{"compound": "H interstitial near the interfaces of ZrO2 on SiO2 on Si(001)", "system": "interface 2 (first one between SiO2 and ZrO2), 2.4 Å into a-ZrO2, bonded to 1 O (charge +1) or 2 Zr (charge -1)", "method": "hybrid DFT (HSE06)", "remark": "one site in one model; the H stays a proton, with its electrons on the stack's own atoms; not converged with the cell's size; this method missed its lab check", "effective correlation energy U_eff at charge state 0 [eV]": -1.08}
{"compound": "W_Hf defect near the amorphous HfO2/1L WS2 interface", "system": "7-coordinated site (all O) in amorphous HfO2, 2.2 Å away from interface 1", "method": "HISS", "remark": "one site in one model; the defect moves or rebonds away from this site; not converged with the cell's size; its depth differs with its charge; the same calculation in HSE06 missed its lab check", "effective correlation energy U_eff at charge state +1 [eV]": 1.10, "effective correlation energy U_eff at charge state 0 [eV]": -0.87}